Au$_{8}$Ge [I4/mmm, no. 139], point defect Ge$_{\mathrm{Au}}^{×}$ (next to 10 Au and 2 Ge), cell size N$_{atoms}$ = 27 by r²SCAN → density of states within about 0.4 eV of the Fermi energy 0.317 states/eV per atom
NbW$_{2}$S$_{3}$Se$_{3}$ [P3m1, no. 156] by LDA → density of states within about 0.4 eV of the Fermi energy 0.264 states/eV per atom
Sr2PdAg3Sb4 [P-4m2] by HSE06 → density of states within about 0.4 eV of the Fermi energy 0.320 states/eV per atom
CuSbSnS$_{4}$ [Imma, no. 74], point defect H$_{\mathrm{i}}^{×}$, cell size N$_{atoms}$ = 28 by HSE06 → density of states within about 0.4 eV of the Fermi energy 0.125 states/eV per atom
Nb$_{3}$Mo$_{5}$ [Im$\bar{3}$m, no. 229], point defect V$_{\mathrm{Nb}}^{×}$, cell size N$_{atoms}$ = 32 by HSE06 → density of states within about 0.4 eV of the Fermi energy 0.580 states/eV per atom
Hf$_{3}$ZrS$_{7}$Te [Pm, no. 6] by MGGAC (remark: doubtful: the average over energy may be far from the value at the Fermi level itself, and can even change the other way) → density of states within about 0.4 eV of the Fermi energy 0.089 states/eV per atom
PtPd$_{9}$Bi$_{2}$ [P4/mmm, no. 123], point defect V$_{\mathrm{Pd}}^{×}$ (site 3 of 4), cell size N$_{atoms}$ = 24 by SCAN+rVV10 → density of states within about 0.4 eV of the Fermi energy 0.942 states/eV per atom
Ba$_{2}$Zn$_{4}$InGe$_{3}$ [P$\bar{4}$m2, no. 115], point defect V$_{\mathrm{Zn}}^{×}$ (site 1 of 3), cell size N$_{atoms}$ = 30 by BEEF-vdW → density of states within about 0.4 eV of the Fermi energy 0.344 states/eV per atom
NbW2 [P21/m] by PBEsol → density of states within about 0.4 eV of the Fermi energy 0.455 states/eV per atom, Hill-averaged shear modulus G$_{H}$ 117.8 GPa, Young's modulus E in the Hill approximation 309.0 GPa, VRH Poisson's ratio 0.311, longitudinal sound velocity v$_{l}$ (polycrystalline) 5.229 km s⁻¹, transverse acoustic velocity v$_{T}$ in polycrystalline form 2.737 km s⁻¹
Ca2Pd3AuSi4 [P-4m2], neutral C interstitial, 30-atom cell by r²SCAN → density of states within about 0.4 eV of the Fermi energy 0.394 states/eV per atom
TiV$_{27}$Co$_{4}$ [I4/mmm, no. 139] by HSE06 → density of states within about 0.4 eV of the Fermi energy 0.916 states/eV per atom
Zr$_{2}$Pt$_{4}$S$_{6}$AsSe$_{5}$ [Cm, no. 8], two dopants in close proximity by GFN1-xTB (tight binding) → density of states within about 0.4 eV of the Fermi energy 0.325 states/eV per atom
V$_{2}$Sn$_{2}$SSe$_{7}$ [Cm, no. 8] by r²SCAN → density of states within about 0.4 eV of the Fermi energy 0.465 states/eV per atom, spin polarization ratio near the Fermi energy 56.65 %, maximum local spin moment 1.418 Bohr magnetons
Ti$_{2}$Al [P$\bar{6}$2m, no. 189], point defect Ti$_{\mathrm{Al}}^{×}$, cell size N$_{atoms}$ = 36 by r²SCAN → density of states within about 0.4 eV of the Fermi energy 0.729 states/eV per atom
Ti$_{3}$WSi$_{8}$ [C222, no. 21], point defect V$_{\mathrm{Si}}^{×}$ (next to 5 Si, 3 Ti and 2 W), cell size N$_{atoms}$ = 24 by PBEsol → density of states within about 0.4 eV of the Fermi energy 0.417 states/eV per atom
GeSi$_{6}$C [Amm2, no. 38] by r²SCAN → density of states within about 0.4 eV of the Fermi energy 0.093 states/eV per atom